DFT results

crystal	space group	case	functional	density of states within about 0.4 eV of the Fermi energy [states/eV per atom]
Ca$_{2}$Ir$_{2}$RuAu	C2/m	-	vdW-DF3-opt2	0.861
Si$_{3}$C$_{4}$	Imm2	Ga$_\text{Si}$ center (site 6 of 6), 16.7% Ga doping	HSE	0.096